[HSE06 (relaxed in HSE06)] interstitial O in amorphous In-Ga oxide (In:Ga = 3:1), at a site where it rests at charge 0 as a peroxide ion, with O bonded to In at 2.09 Å, In at 2.23 Å, and O bonded to In at 2.20 Å, In at 2.22 Å, Fermi level at the conduction band minimum, against ½O2 (remark: a learned potential made the glass; not checked against measurements, and a related check on crystals missed; one site in one model): ΔEf (charge 0) = 0.97 eV, ΔEf (charge -1) = 0.87 eV, ΔEf (charge -2) = -0.09 eV
[ωB97M-V/SMD//B3LYP-D4] aqueous cleavage of the Sn-O bond of Sn(OH)3-OSn(OH)2CH3 (a cluster model of a tin-oxo resist) by HF2⁻, 3 added explicit waters, c(etchant) = 1 mol/L, via initial addition of the new group to the metal (remark: this method missed its lab check; another path, with a much lower barrier, may be taken instead; the metal has fewer neighbors than in many solids, so may react far more easily than its film; the metal may hold too few waters; ωB97M-V's barriers on metals are below measured ones; forms with a further bridge, which can be much lower, were left out): effective activation Gibbs energy at 25 °C (maximum rise above the lowest preceding minimum, reactants included) = 36.2 kJ mol⁻¹, log10 of the Eyring rate constant per bond (s⁻¹) at 25 °C and 1 M etchant = 6.4
[r2SCAN+rVV10] bare Ru(0001), Cl atom (in CH3AlCl; bonded to Al, and to Ru of the surface) of reacted AlMeCl2 (split into CH3AlCl (on Ru) and Cl (on Ru)), coverage 0.99 per nm² (remark: other products may be lower): internuclear distance of the chlorine-aluminum bond = 2.31 Å, bond length between adsorbate Cl and surface Ru = 2.47 Å, vertical offset Δz from the highest non-H atom of the pre-adsorption surface = 2.5 Å
[HISS] α-quartz silicon(IV) oxide (P3₂21, trigonal), bromine atom occupying an oxygen lattice site (Br_O), N↑ − N↓ equivalent to 0 μB at q = +1 and 1 μB at q = 0 (remark: one vibration describes it poorly; from an extrapolated curve; such barriers missed their lab check, and real ones can be far lower): classical electron-capture energy barrier from the crossing of the configuration-coordinate curves, initial charge +1 = 0.27 eV, activation barrier for capture of an electron at charge +1, Marcus model = 0.08 eV, Marcus hole-capture barrier, q = 0 = 0.40 eV